First-principles data

amorphous AlOF, ligand transfer F* + Zn(C2H5)2 → C2H5* + ZnF(C2H5), which hands C2H5 to a top Al atom (originally bonded to 4 F and 2 O), cell area 1.39 nm² / r2SCAN+rVV10 (remark: one site of one small amorphous model; the ligand ends on another atom; the starting site has a lower form) / C-Al separation in the product between the intended bonding partners: 3.24 Å